optB88-vdW gives Pd5 Se2 Sn1 (I4/mmm, tetragonal) (remark: doubtful: it includes the strain energy of another functional's geometry) a heat of formation of -0.4 eV per atom. HSE06 hybrid DFT predicts that Ag5 Sc1 (P4/mmm, tetragonal) (remark: doubtful: it includes the strain energy of another functional's geometry) has a heat of formation of -0.1 eV per atom. HSE06 hybrid DFT gives ordered CuGeS$_{0.5}$Te$_{1.5}$ (R3m, rhombohedral) a heat of formation of 0.0 eV per atom. PET-OMat-S (machine-learned potential) gives Ca1 In1 Ir1 Ti1 (F$\bar{4}$3m, cubic) a heat of formation of -0.3 eV per atom. r2SCAN meta-GGA predicts that ordered SrTe$_{0.6}$S$_{0.2}$Se$_{0.2}$ (Cm, monoclinic) has a heat of formation of -2.2 eV per atom. PET-OMat-S (machine-learned potential) predicts that Al1 Ru3 Ti4 (Pmmm, orthorhombic) has a heat of formation of -0.6 eV per atom. SevenNet-0 (machine-learned potential) predicts that Ga2 Mn1 Ru3 (P$\bar{3}$m1, trigonal) has a heat of formation of -0.3 eV per atom. PBEsol+D3 predicts that Au1 K4 Rb1 Sb2 (R$\bar{3}$m, rhombohedral) has a heat of formation of -0.5 eV per atom. HSE06 hybrid DFT predicts that I4 In1 Na1 (I$\bar{4}$, tetragonal) has a heat of formation of -1.0 eV per atom. RPA@r2SCAN gives MgAl2GeN4 (I-42m) a heat of formation of -1.1 eV per atom. optB86b-vdW gives Al3 Cu1 Pt4 (P4/mmm, tetragonal) a heat of formation of -0.8 eV per atom. PET-OMat-S (machine-learned potential) gives Au1 Ge1 Y2 (Amm2, orthorhombic) a heat of formation of -0.9 eV per atom. HSE06 hybrid DFT predicts that Al2 La2 Sc1 (Cmmm, orthorhombic) (remark: doubtful: it includes the strain energy of another functional's geometry) has a heat of formation of -0.3 eV per atom. DFT-LDA predicts that Ni2 Pt1 Ti1 (P4/mmm, tetragonal) has a heat of formation of -0.7 eV per atom. vdW-DF-cx gives As1 Mg2 N3 (Cmc2$_1$, orthorhombic) (remark: doubtful: it includes the strain energy of another functional's geometry) a heat of formation of -0.7 eV per atom. r2SCAN meta-GGA predicts that Ba1 Mg3 S4 (P6$_3$/mmc, hexagonal) has a heat of formation of -1.8 eV per atom.